First-principles data

formula  case  theory  remark  product-state bond length of the newly formed Co–N bond [Å]  product-state bond length of the newly formed H–O bond [Å]
α-cristobalite SiO2(101) with single silanols (one OH per surface Si) at 4.9 per nm²  reaction O-Co(C5H5)* + NH3 → O-Co(NH2)* + CpH (co-reactant's ligand exchange; following O-H* + CoCp2 → O-Co(C5H5)* + CpH; the grafted Co is bonded to one O and one OH of the surface), 1.63 nm² supercell  r²SCAN+rVV10  the reference surface isn't in its lowest form  1.81  0.97